Computed values

- In₂Pd₅Sc (I4/mmm, No. 139), point defect V_In (q = 0), 32-atom supercell, referenced to the pure elements: PET-MAD-S 1.6 (machine-learned potential) E_f 1.22 eV